Task: estimate the r²SCAN+rVV10 result for a shorted capacitor of wurtzite AlN (0001) between Pt(111) electrodes (8 cation planes thick, fcc Pt strained to fit the film, abrupt single-domain model, with 1/3 N removed for each outermost cation at its top interface, polarized toward the top interface) (remark: not checked against measurements; an electrode reconstructed; an electrode reconstructed in the reference capacitor; includes any change in the interface's reconstruction).
Answer: energy change from the stoichiometric interface (relative to N2 at 0 K, uncorrected) 3.10 eV per N removed